Simulation summary

DFT-r2SCAN run on InSi3N5 (Imm2) finished: formation energy from the elements = -0.85 eV per atom
DFT-r2SCAN run on Li2Mn2GeO5 (Cm) finished: elastic shear modulus = 31 GPa, elastic modulus (E) = 83 GPa
DFT-r2SCAN run on Ta2Nb6Ge (R-3) finished: bulk modulus B0 = 178 GPa
DFT-r2SCAN run on Fe2VAl (Fm-3m) finished: net magnetic moment μ = 0.00 μB per atom
DFT-r2SCAN run on Ti7VRu16Ge8 (Fm-3m) finished: largest atomic magnetic moment = 1.03 μ_B, magnetisation μ0M = 0.03 T, modulus of the electron spin polarization P(EF) = 46 %
DFT-r2SCAN run on NbSiO4 (P2_1) finished: ρ = 3.93 g/cm³, decomposition energy (negative if stable) = 42 meV per atom, cohesive energy = 6.61 eV per atom
DFT-r2SCAN run on Al2Hf3N5 (I4/mmm) finished: formation energy from the elements = -1.50 eV per atom
DFT-r2SCAN run on LiLa7Fe6C14 (Amm2) finished: formation energy from the elements = -0.20 eV per atom
r2SCAN+U run on CuBe4O5 (P-4m2) finished: largest atomic magnetic moment = 0.64 μ_B, magnetisation μ0M = 0.00 T, E(lowest non-FM order) − E(FM) = -23 meV per magnetic atom
DFT-r2SCAN run on TaV2In (P4/mmm) finished: formation energy from the elements = -0.04 eV per atom
DFT-r2SCAN run on GdRuO4 (Pc), (010) face finished: workfunction = 5.26 eV
r2SCAN+U run on ScAlZrO5 (Pbam), nonmagnetic calculation finished: mean atomic volume = 11.1 A^3/atom
DFT-r2SCAN run on WNi3 (C2/m) finished: mean atomic volume = 11.6 A^3/atom
PBEsol+DMFT at 600 K with a fixed double counting, paramagnetic run on Lu3Fe6Ge2SiC3 (Cmcm), double counting: fixed, bands: pbesol, kelvin: 600 finished: DMFT gap in the paramagnetic phase = 0.0 eV, effective mass enhancement from dynamical mean-field theory = 2.00, DMFT electronic specific heat coefficient per formula unit = 98.9 mJ/(mol K²), maximum persistent local magnetic moment along one axis in the paramagnetic state (DMFT) = 0.69 μ_B, largest instantaneous local magnetic moment along one axis from DMFT = 1.85 μ_B
r2SCANh run on Ca2AlVO6 (Cc) finished: theoretical direct band gap = 2.61 eV, ρ = 4.09 g/cm³, decomposition energy (negative if stable) = 63 meV per atom
r2SCAN+rVV10 run on AlGeSe (P63mc), (11-26) surface (remark: may be polar) finished: surface formation energy = 0.88 J m⁻²
DFT-r2SCAN run on Ti4Mn2InSn (P-4m2) finished: formation energy from the elements = -0.25 eV per atom
r2SCAN+U run on La2MgNiO5 (P21/m) finished: largest atomic magnetic moment = 1.67 μ_B, E(lowest non-FM order) − E(FM) = -74 meV per magnetic atom
r2SCAN+U run on MnHfO3 (R3c), (01-15) face (remark: may be polar) finished: surface formation energy = 1.62 J m⁻²
DFT-r2SCAN run on KLiO2 (Cmme) finished: theoretical electronic band gap = 3.86 eV
r2SCAN+U+rVV10 run on Ta2O5 (I4_1/amd) finished: net magnetic moment μ = 0.00 μB per atom
r2SCANh run on PbY2ZrO6 (R3) finished: theoretical electronic band gap = 4.42 eV
DFT-r2SCAN run on PbSi6 (P-3m1) finished: net magnetic moment μ = 0.00 μB per atom
DFT-r2SCAN run on Na4WO5 (P-1) finished: formation energy from the elements = -2.17 eV per atom